* intermediate of the gas-phase ligand exchange Rh(acac)(cod) + Al(CH3)2Cl → Rh(cod)Cl + Al(acac)(CH3)2, singlet, with both the old and the new bonds; acac: acetylacetonate, cod: 1,5-cyclooctadiene: r²SCAN-D4//ωB97X-D3(BJ) (remark: not checked against measurements) 298 K enthalpy referenced to the isolated reactants -98.9 kJ mol⁻¹
* protonolysis reaction TaCl5(g) + CH3CH2OH(g) → Ta(CH3CH2O)Cl4(g) + HCl(g): ωB97X-D3(BJ) Δ‡S at 298 K and 1 bar (singlet PES, referenced to separated reactants) -169.0 J/(mol K), ΔZPE‡ (singlet, relative to separated reactants) -8.2 kJ mol⁻¹
* amorphous Si3N4 substrate covered with NH2 at 4.3 per nm² and NH at 4.3 per nm², etch step (*N)3Si(NH2) + HF(g) + NH3(g) → (*N)2SiF(NH2) + *NH + NH3(g) (HF breaking the Si-N back bond, with NH3 as the proton's relay), at the Si that starts bonded to N at 1.73, N at 1.73, N at 1.79 and N at 1.79 Å, whose 1.79 Å bond breaks, 1.16 nm² cell: rev-vdW-DF2//r²SCAN+rVV10 (remark: not checked against measurements; its edge-sharing tetrahedra may be unusually reactive; one patch of a glass that a learned potential made; one site of one small amorphous model; other bonds change too; the product has a lower form; the surface is metastable, as it has a lower form) ΔE_rxn with reactants and products at infinite separation -0.34 eV, final-state energy relative to the separated reactants (products still adsorbed) -0.64 eV
* the gas-phase dissociative electron attachment e⁻ + Pt(MeCp)HMe2 → Pt(MeCp)HMe⁻ + CH3: B2GP-PLYP-D3(BJ)//ωB97X-D3(BJ) (remark: not checked against measurements) thermodynamic threshold energy at 0 K 0.79 eV
* cubic titanium(III) nitride in Fm-3m, #225, vacancy-mediated migration of Ir, on Ti's site, paired with a vacancy of Ti, rich limits set by the pure elements or spontaneous vacancies, ignoring other compounds: optB86b-vdW on r²SCAN geometries (remark: the same calculation in r2SCAN missed its lab check; diffusion in real samples may be far faster) activation energy of diffusion with equilibrium vacancies, Ti-rich 5.90 eV, activation energy of diffusion with equilibrium vacancies, N-rich 3.39 eV
* bare Rh(111) facet, reaction WF5* → WF4* + F* (further dissociation; following WF6 → WF5* + F*; the grafted W is bonded to three Rh of the surface), 0.99 nm² cell: transition-state theory on rev-vdW-DF2//r²SCAN+rVV10 (remark: not checked against measurements; its electronic state is in doubt; r2SCAN+rVV10's magnetism here may be an artefact) log10 of the rate constant in s⁻¹ at 100 °C 6.8, log10 of the rate constant in s⁻¹ at 200 °C 8.0, log10 of the rate constant in s⁻¹ at 300 °C 8.8, log10 of the rate constant in s⁻¹ at 400 °C 9.4
* cubic yttrium sesquioxide, F_O–Si_Y complex, in its lowest form at each charge: HSE06 hybrid DFT (remark: not checked against measurements) relaxation volume for q = +2, EF at the VBM -10.8 Å³, relaxation volume for q = +2, EF at the CBM -1.5 Å³, biaxial strain coefficient of the defect formation energy ((001) plane, tensile positive), lowest value over all orientations, charge state +2, Fermi energy at the valence-band edge 71 meV/%, max. slope of formation energy vs. (001) biaxial tensile strain across orientational variants of the defect, q = +2, EF = VBM 120 meV/%, strain sensitivity of the defect formation energy under [110] uniaxial tensile stress, signed minimum over orientations (q = +2, Fermi level at VBM) 17 meV/%, upper limit over orientations of the formation energy vs. tensile strain slope, uniaxial stress along [110], charge +2, Fermi energy at the valence band edge 64 meV/%
* second transition state in the aqueous cleavage of the In-O bond of In(OH)2(H2O)-OSn(OH)3 (a cluster model of an oxide of In, Ga, Zn or Sn, such as IGZO or ITO) by HF with H3O⁺, 3 further explicit waters, etchant at 1 mol/L, its parts already together, a path on which the metal first binds the new group; at this point: In-O breaks: ωB97M-V/SMD//B3LYP-D4 Wiberg bond order (WBO) of the indium–oxygen bond to the leaving group 0.11
* diamond-cubic Ge in Fd-3m, Tc on Ge's site, in its lowest form at each charge: DD-r²SCAN principal value of the isotropic elastic dipole tensor, P, for q = -1 and EF = E_VBM (positive = expansive) -0.4 eV
* a 5-atom W cluster on hydroxylated monoclinic HfO2(-111), with 2.3 terminal OH and 2.3 bridging OH per nm², lowest form found, unreacted with the surface: r²SCAN+rVV10 (remark: this method missed its lab check; rests on an intact structure that is metastable against reacting with the surface) per-atom dissociation energy of the supported cluster into isolated adatoms 2.77 eV, E_(N−1) + E1 − EN (adsorbed clusters and isolated adatom) 3.92 eV, excess energy per atom relative to the bulk metal 3.21 eV, E_bind per atom, free-atom reference (positive = stable) 5.14 eV, fragmentation energy into adsorbed clusters of 3 and 2 atoms 5.15 eV
* near-interface P–H complex (P on the Si site) in HfSiO4/Si(001), 3.2 Å into the Si from interface 1, the upper (001) face of Si against HfSiO4: r2SCAN meta-GGA (remark: one site in one model; not checked against measurements) passivation energy relative to H2 molecules (negative if exothermic) with the Fermi level at Si midgap 0.47 eV
* amorphous In-Ga-Zn oxide (In:Ga:Zn = 3:1:1), O atom (bonded to 2 In and 1 Ga; 2.76 Å from the defect) at interstitial H (charge -1; as H on metal; nearest metals Zn at 1.7 Å, In at 1.8 Å, Zn at 2.8 Å, Ga at 3.1 Å and In at 3.2 Å): r2SCAN meta-GGA (remark: such values missed their lab check; a learned potential made the glass; usually not the lowest form at this charge) ¹⁷O NMR quadrupolar coupling parameter C_Q 5.72 MHz, quadrupolar asymmetry 0.29